Computed values

Within r²SCAN, the P6₃mc phase of ZnO with 1.39% of its zinc atoms replaced by scandium (5.9×10²⁰ cm⁻³) (periodic impurity array (q = 0), undoped r2SCAN latt. params., site sym. 3m) (remark: not checked against measurements) is found to have an average distance from Sc to its nearest neighbors of 1.994 angstrom, a minimum nearest-neighbor bond length d_min of Sc of 1.992 angstrom, a length of the longest bond between scandium and its nearest neighbours of 2.001 angstrom, an off-site displacement of the scandium atom of 0.05 angstrom and a mean nearest-neighbour distance at the substitution site in the pristine host of 1.973 angstrom.